Calculated properties

Calculations on a Sb atom occupying a Ru lattice site (Sb(Ru)) in B2 AlRu (space group No. 221) (1 in 16) with LDA yield a substitution energy of 1.5 eV.

With PBEsol, we obtain for a neutral Sc antisite on the Ga site (Sc(Ga)) in trigonal AgGaSc (space group No. 157) (27-atom cell, from the pure elements) a formation energy of 0.6 eV.

Calculations on a Zr atom occupying a Sc lattice site (Zr(Sc)) in tetragonal NbSc2Si2 (space group No. 127) (1 in 12) with HSE06 yield a substitution energy of -0.5 eV.

With HSE06, we obtain for orthorhombic Ca2O4V(010) (space group No. 55) (4.6 Å film) a largest spin moment on one atom of 0.867 μB.

With PBEsol+DMFT, we obtain for rhombohedral Co3CuS8 (space group No. 148) a largest lasting moment of a d shell in the paramagnet of 0.426 μB and a largest instantaneous moment of a d shell of 1.418 μB.

Calculations on tetragonal CSc4Sn2(001) (space group No. 139) (14.8 Å film) with r2SCAN+D3(BJ)-ATM yield an ionization potential of 3.7 eV.

Calculations on W substituting for Ir in B2 IrAl (space group Pm-3m) (1 in 16) with MS-B86bl (remark: doubtful: it includes the strain energy of another functional's geometry) yield a substitution energy of 2.6 eV.

With PBEsol, we obtain for monoclinic S4VZr(010) (space group No. 7) (6.0 Å film) a net magnetic moment of 0.2 μB per atom.

Calculations on the (100) surface of Au2InSn (space group Pmmn) (4.2 Å film) with HSE06 (remark: doubtful: it includes the strain energy of another functional's geometry) yield a surface energy of 0.6 J/m².

Calculations on a neutral Ir vacancy (V(Ir)) (next to 12 Ir) in cubic Ir7Zr (space group No. 225) (32-atom cell, Ir-rich) with vdW-DF-cx (remark: doubtful: it includes the strain energy of another functional's geometry) yield a formation energy of 3.5 eV.

Calculations on rhombohedral Mg2STe(11-20) (space group No. 160) (10.6 Å film) with HSE06 yield a surface energy of 0.3 J/m².

With HISS, we obtain for monoclinic CCr2Sc2Si2(010) (space group No. 12) (8.6 Å film) a computed band gap of 0.0 eV.